First-principles data

When tetragonal ScIrSn4 (#140) is calculated with r²SCAN, the E_form is -0.32 eV atom⁻¹. When hexagonal ordered Sr0.5Ca0.5Cu (#186) is calculated with r²SCAN, from the optical spectrum, the ħω_p (Drude) is 4.25 eV. When orthorhombic Sc2TiPt3 (#71) is calculated with PBEsol, the theoretical density is 11.63 g cm⁻³ and the total density of states (TDOS) at EF is 0.49 per eV per atom. We ran r²SCAN on LuZn2Al (Fm-3m) and found that its resistivity ρ at 300 K is 18.0 μΩ cm. We ran r²SCAN on Tl3V5O14 (P31m) and found that its E_form is -2.24 eV atom⁻¹. We ran r²SCAN, of the electrons alone, at long wavelengths on orthorhombic CsKWO4 (#63) and found that its real part of the refractive index is 1.586 and its Δn is 0.009. We ran r²SCAN on tetragonal Rb3AuSiF6 (#127) and found that its theoretical density is 4.32 g cm⁻³, its ΔE vs. competing phases is 129 meV atom⁻¹ and its cohesion energy is 4.19 eV atom⁻¹. When tetragonal Cs2RhH5 (#123) is calculated with r²SCAN, the theoretical density is 3.86 g cm⁻³, the ΔE vs. competing phases is 89 meV atom⁻¹ and the cohesion energy is 2.59 eV atom⁻¹. We ran isotropic Eliashberg theory in r²SCAN on orthorhombic LaPt (#63) and found that its superconducting transition temperature from isotropic Eliashberg theory is 0.4 K. When LiAlAs2O7 (C2) is calculated with HSE06, the computed band gap is 5.63 eV. When tetragonal BeInAlTe4 (#82) is calculated with HSE06, the computed minimum direct energy gap is 1.92 eV. When monoclinic BiTaO4 (#15) is calculated with PBEsol (remark: without LO-TO splitting), the highest Γ-point phonon frequency is 748 cm^-1.